Mo3SnS8 (Imm2), +2.25% biaxial strain in the (010) plane by LDA => near-Fermi-level density of states (DOS, window half-width ≈ 0.4 eV) 0.236 states/eV per atom